When the gas-phase ligand-exchange reaction TiI4 + SiH2Cl2 → TiHI3 + SiHCl2I is calculated with transition-state theory with Eckart tunneling on ωB97M-V//ωB97X-D3(BJ) (remark: not checked against measurements), the log₁₀ of the rate coefficient in cm³ molecule⁻¹ s⁻¹ at 100 °C in the high-pressure limit is -30.9, the log₁₀ of the rate coefficient in cm³ molecule⁻¹ s⁻¹ at 200 °C in the high-pressure limit is -27.5, the log₁₀ of the rate coefficient in cm³ molecule⁻¹ s⁻¹ at 300 °C in the high-pressure limit is -25.2 and the log₁₀ of the rate coefficient in cm³ molecule⁻¹ s⁻¹ at 400 °C in the high-pressure limit is -23.6. We ran transition-state theory with Eckart tunneling on CCSD(T)//ωB97X-D3(BJ) on the gas-phase ligand exchange Al(CH3)2Cl + SiH2Cl2 → AlH(CH3)Cl + SiHCl2CH3 (remark: not checked against measurements) and found that its log₁₀ of the rate coefficient in cm³ molecule⁻¹ s⁻¹ at 100 °C in the high-pressure limit is -28.1, its log₁₀ of the rate coefficient in cm³ molecule⁻¹ s⁻¹ at 200 °C in the high-pressure limit is -25.5, its log₁₀ of the rate coefficient in cm³ molecule⁻¹ s⁻¹ at 300 °C in the high-pressure limit is -23.7 and its log₁₀ of the rate coefficient in cm³ molecule⁻¹ s⁻¹ at 400 °C in the high-pressure limit is -22.5. When the gas-phase abstraction TaCl5 + CH3 → TaCl4 + CH3Cl is calculated with transition-state theory with Eckart tunneling on ωB97M-V//ωB97X-D3(BJ) (remark: not checked against measurements; strong spin-orbit coupling is left out), the log₁₀ of the rate coefficient in cm³ molecule⁻¹ s⁻¹ at 100 °C in the high-pressure limit is -18.9, the log₁₀ of the rate coefficient in cm³ molecule⁻¹ s⁻¹ at 200 °C in the high-pressure limit is -17.6, the log₁₀ of the rate coefficient in cm³ molecule⁻¹ s⁻¹ at 300 °C in the high-pressure limit is -16.6 and the log₁₀ of the rate coefficient in cm³ molecule⁻¹ s⁻¹ at 400 °C in the high-pressure limit is -16.0. We ran transition-state theory with Eckart tunneling on ωB97M-V//ωB97X-D3(BJ) on the gas-phase oxidative addition of CH3OH to Ru(CO)3 to form RuH(CH3O)(CO)3 (remark: this method missed its lab check on rates; overstated, as the saddle lies below the reactants; may be far slower at low pressure) and found that its log₁₀ of the rate coefficient in cm³ molecule⁻¹ s⁻¹ at 100 °C in the high-pressure limit is -13.3, its log₁₀ of the rate coefficient in cm³ molecule⁻¹ s⁻¹ at 200 °C in the high-pressure limit is -13.5, its log₁₀ of the rate coefficient in cm³ molecule⁻¹ s⁻¹ at 300 °C in the high-pressure limit is -13.7 and its log₁₀ of the rate coefficient in cm³ molecule⁻¹ s⁻¹ at 400 °C in the high-pressure limit is -13.7. We ran transition-state theory with Eckart tunneling on ωB97M-V//ωB97X-D3(BJ) on the oxidative addition of NH3 to Ir(acac)(CO) to form IrH(acac)(NH2)(CO) in the gas phase (acac: acetylacetonate) (remark: this method missed its lab check on rates; in ωB97M-V at 300 °C it's limited by collisions, so only an upper bound; overstated, as the saddle lies below the reactants; may be far slower at low pressure; the pair may be trapped as a complex) and found that its log₁₀ of the rate coefficient in cm³ molecule⁻¹ s⁻¹ at 100 °C in the high-pressure limit is -9.3, its log₁₀ of the rate coefficient in cm³ molecule⁻¹ s⁻¹ at 200 °C in the high-pressure limit is -9.2, its log₁₀ of the rate coefficient in cm³ molecule⁻¹ s⁻¹ at 300 °C in the high-pressure limit is -9.2 and its log₁₀ of the rate coefficient in cm³ molecule⁻¹ s⁻¹ at 400 °C in the high-pressure limit is -9.3. When the gas-phase oxidative addition of Si2H6 to Ni(CO)3 to form Ni(SiH3)2(CO)3 is calculated with transition-state theory with Eckart tunneling on ωB97M-V//ωB97X-D3(BJ) (remark: this method missed its lab check on rates; may be far slower at low pressure), the log₁₀ of the rate coefficient in cm³ molecule⁻¹ s⁻¹ at 100 °C in the high-pressure limit is -16.1, the log₁₀ of the rate coefficient in cm³ molecule⁻¹ s⁻¹ at 200 °C in the high-pressure limit is -15.6, the log₁₀ of the rate coefficient in cm³ molecule⁻¹ s⁻¹ at 300 °C in the high-pressure limit is -15.3 and the log₁₀ of the rate coefficient in cm³ molecule⁻¹ s⁻¹ at 400 °C in the high-pressure limit is -15.0. We ran transition-state theory with Eckart tunneling on ωB97M-V//ωB97X-D3(BJ) on the gas-phase silylation NiCl2 + SiH4 → Ni(SiH3)Cl + HCl (remark: not checked against measurements) and found that its log₁₀ of the rate coefficient in cm³ molecule⁻¹ s⁻¹ at 100 °C in the high-pressure limit is -27.4, its log₁₀ of the rate coefficient in cm³ molecule⁻¹ s⁻¹ at 200 °C in the high-pressure limit is -24.0, its log₁₀ of the rate coefficient in cm³ molecule⁻¹ s⁻¹ at 300 °C in the high-pressure limit is -21.7 and its log₁₀ of the rate coefficient in cm³ molecule⁻¹ s⁻¹ at 400 °C in the high-pressure limit is -20.1. When the gas-phase insertion SnCl4 + SiF2 → Sn(SiClF2)Cl3 is calculated with transition-state theory with Eckart tunneling on PBE0-D3(BJ)//ωB97X-D3(BJ) (remark: the same calculation in ωB97M-V missed its lab check on rates; may be far slower at low pressure), the log₁₀ of the rate coefficient in cm³ molecule⁻¹ s⁻¹ at 100 °C in the high-pressure limit is -13.8, the log₁₀ of the rate coefficient in cm³ molecule⁻¹ s⁻¹ at 200 °C in the high-pressure limit is -13.9, the log₁₀ of the rate coefficient in cm³ molecule⁻¹ s⁻¹ at 300 °C in the high-pressure limit is -13.9 and the log₁₀ of the rate coefficient in cm³ molecule⁻¹ s⁻¹ at 400 °C in the high-pressure limit is -13.9. We ran transition-state theory with Eckart tunneling on r2SCAN-D4//ωB97X-D3(BJ) on the gas-phase silylation Ni(CH2CHCH2)Cp + SiH4 → Ni(CH2CHCH2)(SiH3) + CpH (remark: not checked against measurements; part of the path wasn't followed, so the barrier may be higher) and found that its log₁₀ of the rate coefficient in cm³ molecule⁻¹ s⁻¹ at 100 °C in the high-pressure limit is -32.4, its log₁₀ of the rate coefficient in cm³ molecule⁻¹ s⁻¹ at 200 °C in the high-pressure limit is -27.0, its log₁₀ of the rate coefficient in cm³ molecule⁻¹ s⁻¹ at 300 °C in the high-pressure limit is -23.4 and its log₁₀ of the rate coefficient in cm³ molecule⁻¹ s⁻¹ at 400 °C in the high-pressure limit is -21.0. When the gas-phase ligand-exchange reaction TaI5 + AlH3 → TaHI4 + AlH2I is calculated with transition-state theory with Eckart tunneling on CCSD(T)//ωB97X-D3(BJ) (remark: not checked against measurements; in ωB97M-V at 300 °C it's limited by collisions, so only an upper bound; overstated, as the saddle lies below the reactants; its basis overbinds saddles with such heavy atoms, so the barrier is probably too low), the log₁₀ of the rate coefficient in cm³ molecule⁻¹ s⁻¹ at 100 °C in the high-pressure limit is -9.4, the log₁₀ of the rate coefficient in cm³ molecule⁻¹ s⁻¹ at 200 °C in the high-pressure limit is -9.3, the log₁₀ of the rate coefficient in cm³ molecule⁻¹ s⁻¹ at 300 °C in the high-pressure limit is -9.3 and the log₁₀ of the rate coefficient in cm³ molecule⁻¹ s⁻¹ at 400 °C in the high-pressure limit is -9.3. We ran transition-state theory with Eckart tunneling on ωB97M-V//ωB97X-D3(BJ) on WO2Cl2 + N2H4 → WO2(NH2NH)Cl + HCl (gas-phase protonolysis) (remark: this method missed its lab check on rates) and found that its log₁₀ of the rate coefficient in cm³ molecule⁻¹ s⁻¹ at 100 °C in the high-pressure limit is -16.7, its log₁₀ of the rate coefficient in cm³ molecule⁻¹ s⁻¹ at 200 °C in the high-pressure limit is -16.2, its log₁₀ of the rate coefficient in cm³ molecule⁻¹ s⁻¹ at 300 °C in the high-pressure limit is -15.9 and its log₁₀ of the rate coefficient in cm³ molecule⁻¹ s⁻¹ at 400 °C in the high-pressure limit is -15.7. When the gas-phase addition of HCHO to WO2Cl2 to form W(HCOO)(OH)Cl2 is calculated with transition-state theory with Eckart tunneling on PBE0-D3(BJ)//ωB97X-D3(BJ) (remark: not checked against measurements; needs a change of spin, so may be far slower; may be far slower at low pressure; a path in another spin may be far faster; strong spin-orbit coupling is left out), the log10 of the high-pressure-limit rate constant (cm³ molecule⁻¹ s⁻¹) for the singlet pathway at 100 °C is -40.7, the log10 of the high-pressure-limit rate constant (cm³ molecule⁻¹ s⁻¹) for the singlet pathway at 200 °C is -35.8, the log10 of the high-pressure-limit rate constant (cm³ molecule⁻¹ s⁻¹) for the singlet pathway at 300 °C is -32.3 and the log10 of the high-pressure-limit rate constant (cm³ molecule⁻¹ s⁻¹) for the singlet pathway at 400 °C is -29.8.